Simulation summary

EV93 predicts that FeRh$_3$Al$_2$ in P4/mmm (-2.4% biaxial strain in the (001) plane) has a calculated band-gap energy of 0.00 eV.

HSE06+D3(BJ) gives TiSnS$_2$Se$_2$ in Cm (-1.6% uniaxial strain along [010]) a calculated band-gap energy of 0.00 eV.

In the lab, unstrained ZnS (cubic, F-43m) shows a band gap of 3.68 eV (298 K). MVS predicts that ZnS in P3m1 (-0.8% biaxial strain in the (11-20) plane) has a calculated band-gap energy of 3.40 eV.

DSH predicts that SrClI in C2/m (on the lattice of CaClI) has a calculated band-gap energy of 6.26 eV.

HISS predicts that Co$_2$Ni$_2$Cu$_3$ in Imm2 (at 4 GPa) has a calculated band-gap energy of 0.00 eV.

r2SCAN0 gives La$_2$C$_2$N$_4$O in C2/c a calculated band-gap energy of 5.63 eV.

HSE06 gives NiGeS2 in P4/nmm a calculated band-gap energy of 0.00 eV.

r2SCAN+D3(BJ)-ATM predicts that carbon oxysulfide in R3m (at 6 GPa) has a calculated band-gap energy of 4.33 eV.

HSE06 gives HfCr$_6$P$_4$ in P$\bar{6}$m2 a calculated band-gap energy of 0.00 eV.

ωB97X predicts that ZrSn2S2Se4 in Cm (at 2 GPa) has a calculated band-gap energy of 5.11 eV.

PBEsol+SOC gives MgZr$_4$N$_5$ in I4/m a calculated band-gap energy of 0.00 eV.

HSE06 gives ordered BaSrSi$_{0.5}$Ge$_{0.5}$S$_4$ in Pm a calculated band-gap energy of 3.76 eV.